B2 ZrCu; DFT-PBE; electronic density of states near the Fermi level (within about 0.2 eV): 1.358 states/eV per atom; average band velocity magnitude at EF: 3.001 10⁵ m/s; maximum site-projected spin moment: 0.000 Bohr magnetons
Ni3Co3FeMn (R-3m, #166), +1.6% biaxial strain in the (0001) plane; DFT-PBE; electronic density of states near the Fermi level (within about 0.2 eV): 1.163 states/eV per atom; near-EF spin polarization: -19.85 %; maximum site-projected spin moment: 2.783 Bohr magnetons
Ti2CaS4 (P2/m, #10); PET-OMat-S (machine-learned potential); volume: 20 Å³/atom
GeSi7 (R3), +0.8% biaxial strain in the (0001) plane; DFT-PBEsol; strain perpendicular to the (0001) plane: -0.461 %
AlInSc2O6 (R3, #146); LAK; volume: 11 Å³/atom
PbGeBr6 (P312, #149); r²SCAN+D3(BJ); calculated band gap: 1.3 eV
AlTlPAs (P3m1, #156); DFT-PBEsol (remark: without LO-TO splitting); highest phonon wavenumber at q = 0 (without LO–TO splitting): 373 cm⁻¹
Nb3MoO6 (R3), -0.5% biaxial strain in the (0001) plane; DFT-r2SCAN; lattice parameter a: 4.858 Å; cell length c: 16.51 Å; density: 6.951 g/cm³; average distance from each atom to its closest neighbor: 2.090 Å; minimum first-shell coordination distance d_min of O: 2.084 Å; distance from O to its farthest first-shell neighbor: 2.163 Å
Ba2Ag2PBi (P-6m2), -1.5% biaxial strain in the (11-20) plane; DFT-PBEsol; strain perpendicular to the (11-20) plane: 1.095 %
ordered GaP0.5As0.5 (Cm, #8), +4.5% biaxial strain in the (001) plane; DFT-PBE; strain energy: 34.48 meV atom⁻¹; average in-plane stress (tensile positive): 5.275 GPa
BeCo2Ti (Fm-3m, #225), +2.25% biaxial strain in the (110) plane; DFT-PBEsol (remark: doubtful); electronic density of states near the Fermi level (within about 0.2 eV): 0.192 states/eV per atom
ordered Ge0.5Si2.5N4 (F-43m, #216); DFT-PBEsol; lowest optical phonon frequency at Γ (imaginary shown as negative): 283.0 cm⁻¹; direction-averaged optical dielectric constant: 5.490; n_avg (long-wavelength limit, mean over directions): 2.343; birefringence Δn (ne − no): 0.000
Ga3InSe3S (P3m1, #156); PET-OMAD-S+D3(BJ) (machine-learned potential); incompressibility: 38 GPa
27R-SiC, +1.6% uniaxial strain along [11-20], other dimensions held; GFN1-xTB (tight binding); electron band mass: 0.58 m0; vs measured: unstrained SiC (α, wurtzite, P63mc): electron mass = 0.6 m_e
ordered AlAs0.5Sb0.5 (Cm, #8); DFT-PBEsol; minimum first-shell coordination distance d_min of Sb: 2.604 Å; distance from Sb to its farthest first-shell neighbor: 2.681 Å
VTa2CN2 (Amm2, #38); PET-OMat-S (machine-learned potential); incompressibility: 279 GPa